Task: estimate the r2SCAN result for TaVSe4 in #187 (spins ferromagnetic).
Answer: density of states within about 0.4 eV of the Fermi level 0.305 states/eV per atom, spin polarisation near the Fermi level -2.69 % and largest spin moment on one atom 1.097 μB